Simulation summary

When GaAlN2 (P3m1) is calculated with GGA-PBEsol, the calculated Eg is 2.8 eV.